{"formula": "rhombohedral Hg2AuSbF6", "sg": "No. 148", "xc": "r2SCAN+rVV10", "total magnetic moment per atom [μB per atom]": 0.00}
{"formula": "BiZnTe", "sg": "R-3m", "xc": "r2SCAN+D4", "total magnetic moment per atom [μB per atom]": 0.00}